| compound | symmetry | case | method | remark | equilibrium activation energy of diffusion by Nb vacancies, from its most stable site (Nb-rich) [eV] | equilibrium activation energy of diffusion by Nb vacancies, from its most stable site (N-rich) [eV] |
|---|---|---|---|---|---|---|
| NNb2 | P-31m, trigonal | Co in solid solution, rich limits set by the pure elements or spontaneous vacancies, ignoring other compounds | DFT-r2SCAN | this method missed its lab check; this route is in doubt | 5.38 | 3.81 |